Computed values

LAK with a full core hole on r²SCAN geometries gives an O atom (of a hydroxyl; neighbours Ga at 2.10 Å (which has 5 O), In at 2.19 Å (6 O), In at 2.28 Å (6 O); H at 0.975 Å; 0.98 Å from the defect) at interstitial H (charge +1; as a hydroxyl; nearest metals In at 2.5 Å, Ga at 2.7 Å, In at 2.7 Å, In at 2.8 Å and Ga at 2.9 Å) in amorphous In-Ga oxide (In:Ga = 1:1) (1 eV broadening, energy scale calibrated to ZnO's measured peak) (remark: not checked against measurements; a learned potential made the glass) a peak photoabsorption cross section in the single-peaked O K-edge spectrum of 1.31 Mb. LAK with a full core hole on r²SCAN geometries gives an O atom (neighbours Ga at 1.86 Å (which has 4 O), Ga at 1.88 Å (5 O), In at 2.10 Å (5 O)) in non-crystalline In-Ga oxide of metal composition In:Ga = 1:2 (quenched structure 1, no defects, broadening of 1 eV, energy axis shifted so the ZnO peak matches experiment) (remark: not checked against measurements; a learned potential made the glass) a X-ray absorption cross-section σ at O K-edge peak 1 of 3 of 1.11 Mb, an O K-edge absorption cross section at the 2nd of 3 peaks of 0.80 Mb and an O K-edge XANES peak cross-section (peak 3 of 3) of 0.69 Mb. r²SCAN with a full core hole predicts that an O atom (neighbours Ga at 1.83 Å (which has 4 O), Ga at 1.83 Å (4 O), Ga at 2.08 Å (5 O)) in non-crystalline Ga-Zn oxide of metal composition Ga:Zn = 1:2 (quenched structure 1, no defects, broadening of 1 eV, energy axis shifted so the ZnO peak matches experiment) (remark: not checked against measurements; a learned potential made the glass) has a X-ray absorption cross-section σ at O K-edge peak 1 of 4 of 1.15 Mb, an O K-edge absorption cross section at the 2nd of 4 peaks of 0.70 Mb, an O K-edge XANES peak cross-section (peak 3 of 4) of 0.69 Mb and an O K-edge XAS intensity at the top of peak 4 of 4 (as a cross section) of 0.35 Mb. r²SCAN with half a core hole gives an O atom (of a hydroxyl; neighbours Ga at 1.88 Å (which has 5 O), In at 2.21 Å (6 O); H at 0.971 Å; 0.97 Å from the defect) at interstitial H (charge +1; as a hydroxyl; nearest metals Ga at 2.4 Å, In at 2.4 Å, Zn at 2.5 Å, Ga at 2.6 Å and Ga at 2.9 Å) in non-crystalline In–Ga–Zn oxide with [In]:[Ga]:[Zn] = 2:3:1 (broadening of 1 eV, energy axis shifted so the ZnO peak matches experiment) (remark: not checked against measurements; a learned potential made the glass) a X-ray absorption cross-section σ at O K-edge peak 1 of 3 of 1.48 Mb, an O K-edge absorption cross section at the 2nd of 3 peaks of 1.23 Mb and an O K-edge XANES peak cross-section (peak 3 of 3) of 0.75 Mb.